First-principles data

* reactant complex of the gas-phase abstraction Ni(acac)2 + CH3 → Ni(CH3C(O)CHC(CH2)O)(acac) + CH4, quartet; acac: acetylacetonate: r2SCAN-D4//ωB97X-D3(BJ) (remark: not checked against measurements; a ground state's spin is unsure) enthalpy relative to the separated reactants at 298 K -8.0 kJ/mol